Calculated properties

We ran GGA-PBEsol on Ti2CsOTe2 (space group P4/mmm) and found that its shear elastic modulus is 34 GPa and its modulus of elasticity in tension is 84 GPa.
We ran r²SCAN on Nb2Ti7N9 (space group Fm-3m) and found that its shear elastic modulus is 185 GPa and its modulus of elasticity in tension is 460 GPa.
When Zn2Ni (space group Cmcm) is calculated with r²SCAN, the shear elastic modulus is 58 GPa and the modulus of elasticity in tension is 154 GPa.
When BiLu7O12 (space group C2/c) is calculated with r²SCAN, the shear elastic modulus is 69 GPa and the modulus of elasticity in tension is 180 GPa.
We ran r²SCAN on BaAgS2O8 (space group C2/m) and found that its shear elastic modulus is 16 GPa and its modulus of elasticity in tension is 43 GPa.
We ran r²SCAN on Na4IrPt6Ga6 (space group Im-3m) and found that its shear elastic modulus is 44 GPa and its modulus of elasticity in tension is 116 GPa.
We ran r²SCAN on W6OsTiBa16O40 (space group P1) and found that its shear elastic modulus is 43 GPa and its modulus of elasticity in tension is 109 GPa.
When hausmannite (Mn3O4) is calculated with r2SCAN+U, the shear elastic modulus is 50 GPa and the modulus of elasticity in tension is 133 GPa.